Crystal & Case & Functional & Remark & Result \\
\hline
bare copper(111) & reaction Hf(NMe2)4 → Hf(NMe2)3* + NMe2* (Hf(NMe2)4 = tetrakis(dimethylamido)hafnium) at a full inhibitor layer of benzotriazole (bound by benzotriazole → C6H4N3* + ½ H2; 4.7 per nm²), 10 Pa gas pressure, 1.48 nm² cell & transition-state theory on rev-vdW-DF2//r²SCAN+rVV10 & not checked against measurements; a surface atom is drawn up, over an unknown barrier; from a constrained structure, not a true saddle; with estimated vibrations & Arrhenius activation energy of the surface reaction starting from the adsorbed state at 250 °C 3.62 eV; log k (base 10, k in s⁻¹) for the surface reaction from the adsorbed state at 250 °C -24.9; log10 of the reaction probability per surface collision at 250 °C -39.5 \\
amorphous SiO2 with 4.1 OH per nm² & reaction O-H* + Ru(cymene)(chd) → O-Ru(cymene)(chd·H)* (Ru(cymene)(chd) = (1,3-cyclohexadiene)(p-cymene)ruthenium) at a full inhibitor layer of acetic acid (bound by AcOH + OH* → C2H3O2* + H2O; 3.4 per nm²), less one molecule per cell,, 1.45 nm² cell, gas at 10 Pa & transition-state theory on rev-vdW-DF2//r²SCAN+rVV10 & not checked against measurements; an unconfirmed saddle; one patch of a glass that a learned potential made; the slab has a lower form; with estimated vibrations & Arrhenius activation energy of the surface reaction starting from the adsorbed state at 250 °C 0.61 eV; log k (base 10, k in s⁻¹) for the surface reaction from the adsorbed state at 250 °C 6.6; base-10 logarithm of the per-site forward rate in s⁻¹ at 250 °C, assuming no reverse reaction -3.3 \\
bare ruthenium(0001) & reaction [C4H9S]* + Ru(PhEt)(Et-chd) → [C4H9S]Ru(PhEt)* + Et-chd (Ru(PhEt)(Et-chd) = (1-ethyl-1,4-cyclohexadiene)(ethylbenzene)ruthenium) at a full inhibitor layer of butanethiol (bound by BuSH → C4H9S* + ½ H2; 5.7 per nm²), 10 Pa gas pressure, 1.57 nm² cell & transition-state theory on rev-vdW-DF2//r²SCAN+rVV10 & not checked against measurements; from a constrained structure, not a true saddle; its electronic state is in doubt; with estimated vibrations & Arrhenius activation energy of the surface reaction starting from the adsorbed state at 250 °C 7.43 eV; log k (base 10, k in s⁻¹) for the surface reaction from the adsorbed state at 250 °C -56.6; log10 of the reaction probability per surface collision at 250 °C -71.9 \\
bare tungsten(110) & reaction Ru(tmm)(CO)3 → Ru(tmm)(CO)2* + CO* (Ru(tmm)(CO)3 = tricarbonyl(trimethylenemethane)ruthenium) at a full inhibitor layer of butanethiol (bound by BuSH → C4H9* + S* + ½ H2; 2.7 per nm²), 10 Pa gas pressure, 1.48 nm² cell & transition-state theory on optB88-vdW//r²SCAN+rVV10 & not checked against measurements; the inhibitors move aside, over an unknown barrier; with estimated vibrations & Arrhenius activation energy of the surface reaction starting from the adsorbed state at 250 °C 0.54 eV; log k (base 10, k in s⁻¹) for the surface reaction from the adsorbed state at 250 °C 5.2; log10(k_−1/s⁻¹) for the reverse step at 250 °C 3.0; base-10 logarithm of the per-site forward rate in s⁻¹ at 250 °C, assuming no reverse reaction -2.2 \\
a-Si3N4 with an areal density of 4.3 per nm² for NH2 and 4.3 per nm² for NH & reaction N-H* + Mo(NtBu)2(NMe2)2 → N-Mo(NtBu)2(NMe2)* + HNMe2 (Mo(NtBu)2(NMe2)2 = bis(tert-butylimido)bis(dimethylamido)molybdenum) at a full inhibitor layer of acetic acid (bound by AcOH + NH2* → C2H3O2* + NH3; 4.3 per nm²), less one molecule per cell,, 10 Pa gas pressure, 1.16 nm² cell & transition-state theory on optB88-vdW//r²SCAN+rVV10 & not checked against measurements; an unconfirmed saddle; its edge-sharing tetrahedra may be unusually reactive; one patch of a glass that a learned potential made; the slab has a lower form; with estimated vibrations & Arrhenius activation energy of the surface reaction starting from the adsorbed state at 250 °C 1.63 eV; log k (base 10, k in s⁻¹) for the surface reaction from the adsorbed state at 250 °C -6.4; log10(k_−1/s⁻¹) for the reverse step at 250 °C 9.8; log10 of the reaction probability per surface collision at 250 °C -15.0 \\
amorphous Ta2O5 with 4.7 OH per nm² & reaction O-[C3H9Si]* + Ru(EtCp)2 → O-Ru(EtCp)* + [C3H9Si]EtCp (Ru(EtCp)2 = bis(ethylcyclopentadienyl)ruthenium) at a full inhibitor layer of (dimethylamino)trimethylsilane (bound by SiMe3(NMe2) + H* → SiC3H9* + C2H7N; 3.9 per nm²), 1.27 nm² cell, gas at 10 Pa & transition-state theory on HSE06-D3(BJ)//r²SCAN+rVV10 & not checked against measurements; crowded by its periodic images; from a constrained structure, not a true saddle; one patch of a glass that a learned potential made; the slab has a lower form; with estimated vibrations & Arrhenius activation energy of the surface reaction starting from the adsorbed state at 250 °C 6.69 eV; log k (base 10, k in s⁻¹) for the surface reaction from the adsorbed state at 250 °C -52.4 \\
Cu2O(100) with 5.6×10¹⁴ cm⁻² bridging OH (copper native oxide model) & reaction Ru(tmm)(CO)3 → Ru(tmm)(CO)2* + CO (Ru(tmm)(CO)3 = tricarbonyl(trimethylenemethane)ruthenium) at a full inhibitor layer of bis(dimethylamino)dimethylsilane (bound by SiMe2(NMe2)2 + H* → SiC4H12N* + C2H7N; 1.4 per nm²), 10 Pa gas pressure, 1.43 nm² cell & transition-state theory on HSE06-D3(BJ)//r²SCAN+rVV10 & not checked against measurements; with estimated vibrations & Arrhenius activation energy of the surface reaction starting from the adsorbed state at 250 °C 2.02 eV; log k (base 10, k in s⁻¹) for the surface reaction from the adsorbed state at 250 °C -7.2; log10(k_−1/s⁻¹) for the reverse step at 250 °C 9.7; log10 of the reaction probability per surface collision at 250 °C -19.0 \\
bare TiN(100) & reaction Ru(dmbd)(CO)3 → Ru(dmbd)(CO)2* + CO* (Ru(dmbd)(CO)3 = tricarbonyl(2,3-dimethylbutadiene)ruthenium) at a full inhibitor layer of butylphosphonic acid (bound by BuPO3H2 → PC4H10O3* + ½ H2; 5.6 per nm²), less one molecule per cell,, 1.78 nm² cell, gas at 10 Pa & transition-state theory on optB88-vdW//r²SCAN+rVV10 & not checked against measurements; from a constrained structure, not a true saddle; its electronic state is in doubt; with estimated vibrations & Arrhenius activation energy of the surface reaction starting from the adsorbed state at 250 °C 4.53 eV; log k (base 10, k in s⁻¹) for the surface reaction from the adsorbed state at 250 °C -31.8 \\
a-Al2O3 with a surface OH coverage of 7.2 per nm² & reaction O-H* + B2H6 → O-B2H5* + H2, 10 Pa gas pressure, 1.11 nm² cell & transition-state theory on ωB97M-V//r²SCAN+rVV10 & r2SCAN+rVV10 missed its lab check on sticking probabilities; a higher saddle may lie on the way; includes a surface proton's move; one patch of a glass that a learned potential made; other bonds change too; the slab has a lower form & Arrhenius activation energy of the surface reaction starting from the adsorbed state at 250 °C 0.80 eV; log k (base 10, k in s⁻¹) for the surface reaction from the adsorbed state at 250 °C 4.0 \\
bare cobalt(0001) & reaction SiMe2(NMe2)2 → C6H17N2Si* + H* (by C-H scission; SiMe2(NMe2)2 = bis(dimethylamino)dimethylsilane), 10 Pa gas pressure, 0.84 nm² cell & transition-state theory on rev-vdW-DF2//r²SCAN+rVV10 & this method missed its lab check on sticking probabilities; crowded by its periodic images & Arrhenius activation energy of the surface reaction starting from the adsorbed state at 250 °C 0.45 eV; log k (base 10, k in s⁻¹) for the surface reaction from the adsorbed state at 250 °C 8.0; log10(k_−1/s⁻¹) for the reverse step at 250 °C 5.8; log10 of the reaction probability per surface collision at 250 °C -2.4 \\
a-HfO2 with a surface OH coverage of 6.7 per nm² & reaction [C4H10O3P]H* + HfCl4 → [C4H10O3P]HfCl3* + HCl at a full inhibitor layer of butylphosphonic acid (bound by BuPO3H2 + OH* → PC4H10O3* + H2O; 3.3 per nm²), 10 Pa gas pressure, 1.19 nm² cell & transition-state theory on optB88-vdW//r²SCAN+rVV10 & not checked against measurements; an unconfirmed saddle; one patch of a glass that a learned potential made; with estimated vibrations & Arrhenius activation energy of the surface reaction starting from the adsorbed state at 250 °C 0.48 eV; log k (base 10, k in s⁻¹) for the surface reaction from the adsorbed state at 250 °C 8.5; log10(k_−1/s⁻¹) for the reverse step at 250 °C 11.7; log10 of the reaction probability per surface collision at 250 °C 0.0 \\
bare molybdenum(110) & reaction [C6H5N]H* + TaCl5 → [C6H5N]TaCl4* + HCl at a full inhibitor layer of aniline (bound by aniline → C6H6N* + ½ H2; 2.6 per nm²), 10 Pa gas pressure, 1.54 nm² cell & transition-state theory on rev-vdW-DF2//r²SCAN+rVV10 & not checked against measurements; with estimated vibrations & Arrhenius activation energy of the surface reaction starting from the adsorbed state at 400 °C 1.14 eV; log k (base 10, k in s⁻¹) for the surface reaction from the adsorbed state at 400 °C 4.7; log10(k_−1/s⁻¹) for the reverse step at 400 °C 8.6; Arrhenius activation energy for product desorption into the gas phase at 400 °C 0.36 eV; common logarithm of k_des in s⁻¹ for the volatile product at 400 °C 12.5; log10 of the reaction probability per surface collision at 400 °C -7.4 \\